Calculated properties

At the PBEsol + Boltzmann transport with a constant mean free path level, CaAg2Ge2 in I4/mmm (after r2SCAN structural relaxation) (remark: not checked against measurements) shows a relative resistivity change in a transverse magnetic field (orbital effect, averaged over three axes, B times mean free path of 100 T nm) of 0.68 %, a relative resistivity change in a transverse magnetic field (orbital effect, averaged over three axes, B times mean free path of 1000 T nm) of 23 %, a longitudinal Lorentz-force magnetoresistance Δρ/ρ0 (three-axis mean, B × mean free path = 100 T nm) of 0.29 % and a longitudinal Lorentz-force magnetoresistance Δρ/ρ0 (three-axis mean, B × mean free path = 1000 T nm) of 11 %.
According to r2SCAN+rVV10, one H2 molecule in Si32P4O74 model of phosphosilicate glass with one phosphorus atom per eight silicon atoms (transition state with closest guest–host pair H···O at 2.25 Å, in one cell's bottleneck, bounded by a ring of 6 Si plus 6 O and centred 2.15 Å from the nearest atom of the glass without the guest) (remark: the glass is a bond-switching model) has a Bader charge q_mol of the molecule of 0.00 e, a bond length r of the molecule of 0.738 Å, a maximum displacement d_max of any glass atom of 0.25 Å and a deformation energy of the glass of 0.11 eV.
At the PBEsol + Landauer transport level, the Σ19 (532)[-111] symmetric tilt grain boundary in bcc W (remark: the same calculation in r2SCAN missed its lab check) shows a specific resistance (resistance × area) of 1.11 fΩ m², a 1 − T̄ (T̄ = mean electron transmission probability) of 50.5 % and a Landauer conductance per unit area of 0.4551 ×10¹⁵ S/m².
At the r2SCAN + Landauer transport level, the hcp Ru(0001) / 4 atomic planes of bcc Ta(110) / fcc Rh(111) junction (stacking sequence from the bottom, 11:9:11 surface-cell match, coherency strain at most 0.3%, relative azimuthal rotation of close-packed rows between neighbours 5° then 5°) (remark: this method missed its lab check on sharp joins of pure metals; an idealized interface; it has moments that may be an artifact) shows a specific resistance (resistance × area) of 1.68 fΩ m², an average reflection probability R for electrons incident from the lower Ru side of 73.2 %, an average electron reflection coefficient, incident from the top Rh of 79.3 % and a Landauer conductance per unit area of 0.4544 ×10¹⁵ S/m².
At the HSE06 on r2SCAN geometries level, an O atom (bonded to 2 In and 1 Zn at 1.96 to 2.11 Å) in amorphous In-Ga-Zn oxide (In:Ga:Zn = 2:1:2) (defect-free, quenched sample 4) (remark: such values missed their lab check; a learned potential made the glass; the sign means little, as η is near 1) shows a ¹⁷O quadrupolar coupling constant C_Q of -4.57 MHz.
At the RPBE//rev-vdW-DF2 level, Si(CH3)3(N(C(CH3)(NCH3))(CH3)) adsorbed on the (111) surface of iridium (remark: the same calculation in rev-vdW-DF2 missed its lab check) shows a binding energy to the surface (negative if bound) of 0.70 eV and a formation energy ΔEf with respect to gaseous CH4, NH3, SiH4 and H2 of 7.11 eV.
At the RPBE ΔSCF on r2SCAN+rVV10 geometries level, a P atom (in PH2; bonded to 2 H, and to 3 Ru of the surface) of reacted PH3 (split into PH2 (on Ru) and H (on Ru)) on Ru(0001), with a quarter layer of O in hcp hollows (2×2) (coverage 0.99 per nm²) (remark: its lab check passed, but had no case like this; other products may be lower) shows a P 2p3/2 binding energy (referenced to the Fermi level, calibrated to one measured line) of 129.56 eV.
According to PBE0-D3(BJ)//ωB97X-D3(BJ), the gas-phase dissociation RuCp(allyl) → Ru(allyl) + Cp (remark: not checked against measurements) has a bond dissociation energy at 0 K of 4.28 eV.
According to r2SCAN+rVV10//rev-vdW-DF2, the reaction cyclo[CCHCHCHCH]* → cyclo[CCCHCHCH]* + H* on Ni/Si-terminated NiSi(111) precovered with 13.0 Si per nm² (A = 1.16 nm²) (remark: the same calculation in rev-vdW-DF2 missed its lab check on clean surfaces' barriers) has an Ea from the adsorbed reactant of 1.24 eV, an Ea of the reverse step, with the products adsorbed apart as the reference of 1.80 eV and a TS energy shift, covered minus clean surface, gas-referenced of 0.87 eV.
According to r2SCAN+rVV10//rev-vdW-DF2, ZnI2 on Mo(110) (remark: the same calculation in rev-vdW-DF2 missed its lab check; a bond is so stretched that an adsorbate may be little more than its pieces; some starts fell apart, so it may be short-lived) has a binding energy to the surface (negative if bound) of -3.99 eV and a reaction energy of formation from solid zinc, gaseous HI and gaseous H2 of -5.24 eV.
According to r2SCAN-D4//PBE0-D3(BJ), the gas-phase reaction In(iPr)3 → In(iPr)2 + iPr (remark: not checked against measurements) has a bond dissociation enthalpy (BDE) at 298 K of 181.5 kJ/mol.
According to r²SCAN, an In atom (bonded to 5 O; 2.59 Å from the defect) at interstitial H (charge +1; as a hydroxyl; nearest metals In at 2.6 Å, In at 2.6 Å, In at 2.8 Å, In at 2.9 Å and In at 3.1 Å) in amorphous InGaZnO_x (In/Ga/Zn molar ratio 3/1/1) (remark: such values missed their lab check, which had only other elements; a learned potential made the glass) has a ¹¹⁵In NQCC (C_Q) of -181 MHz and an EFG asymmetry parameter η of 0.54.